We ran r²SCAN ΔSCF on r²SCAN+rVV10 geometries on a Xe atom (no bond to the surface) of reacted XeF2 (split into Xe (with no bond to the surface) and 2 × F (on Mg)) on bare MgO(100) surface (coverage = 0.71/nm2) (remark: not checked against measurements; other products may be lower) and found that its xenon 3d5/2 core-electron binding energy shift (ΔCEBE) from Xe bonded to 2 F in gaseous XeF₂ is -4.45 eV, its Xe 3d5/2 initial-state shift vs. Xe bound to 2 F in XeF₂(g) is -3.62 eV and its Xe 3d5/2 BE shift due to final-state effects, referenced to Xe with 2 bonded F neighbors in XeF₂ vapor is -0.83 eV. We ran r²SCAN ΔSCF on r²SCAN+rVV10 geometries on a Xe atom (no bond to the surface) of reacted XeF2 (split into Xe (with no bond to the surface) and 2 × F (on Ti)) on TiN(111), with a full layer of NH in the places of the next N (coverage 1.08 per nm²) (remark: not checked against measurements; an idealized termination; other products may be lower; the hole is probably overscreened in this small cell) and found that its Xe 3d5/2 BE shift from Xe with 2 bonded F neighbors in XeF₂ vapor (WF of the adsorbate-free surface added) is -5.36 eV and its final-state (FS) term of the Xe 3d5/2 CLS (ref. Xe bound to 2 F in XeF₂ gas, adsorbate-free surface WF added) is -1.04 eV.